First-principles data

When CV2 (space group P-3m1) (+2.4% uniaxial strain along [0001], other dimensions held) is calculated with DFT-PBEsol, the calculated band gap is 0.0 eV. Experimentally, unstrained VC0.5 (alloy, orthorhombic, Pbcn) has a band gap of 0 eV (a metal, no gap).